Computed values

We ran HISS+SOC on C30H20OTe [P-1] (remark: doubtful) and found that its electron effective mass m* is 5.60 m_0.
When GaAl5SbAs5 [Pmm2] (+1.5% shear deformation between [100] and [010]) is calculated with GFN1-xTB (tight binding), the energy relative to the unstrained structure is 0.285 meV atom⁻¹ and the shear stress σ_s is 0.266 GPa.
When La3ScSb5 [P6_3/mcm] is calculated with PET-OMat-S (machine-learned potential), the B_0 is 59 GPa.
We ran MACE-MPA-0 (machine-learned potential) on CoNi5 [Cmmm] and found that its lowest optical phonon frequency at Γ (imaginary shown as negative) is 172.9 1/cm.
When Sc3Te4 [I-43d] is calculated with HSE, the DOS within ~0.4 eV of E_F is 0.685 states/eV per atom.
When WV2O6 [C2] (spin polarisation off) is calculated with DFT-LDA, the DOS within ~0.2 eV of E_F is 0.732 states/eV per atom.
When NaSrSb [P63/mmc] (+1% uniaxial strain along [1-100]) is calculated with SCAN+rVV10, the atomic volume is 31.4 Å³ per atom.
When MoTi4N5 [I4/mmm] is calculated with HSE, the elastic stiffness coefficient c33 is 651.4 GPa, the elastic stiffness coefficient c44 is 121.0 GPa, the isotropic Poisson ratio (VRH) is 0.268, the longitudinal wave velocity of the polycrystalline aggregate is 9.433 km s⁻¹, the polycrystalline shear wave velocity is 5.310 km s⁻¹ and the θ_D from the mean sound velocity is 832.7 K.